DD-PBE0 predicts that Cl_O in amorphous Ga-Zn oxide (Ga:Zn = 5:1) (on a host O site, original nearest neighbours Ga (1.81 Å), Ga (1.92 Å) and Zn (2.02 Å)) (remark: a learned potential made the glass; not checked against measurements; one site in one model; the ion has left its site, so it's more like an interstitial near a neutral vacancy; includes a lasting rearrangement of the glass) has an E$_c$ − ε(+1/−1) of 0.26 eV.
HSE06 gives Sr on Mo's site in 2H-MoS2 (P63/mmc) (remark: a lower state may be missing; the carriers may be the host's own) an E$_c$ − ε(−1/−2) of 0.45 eV.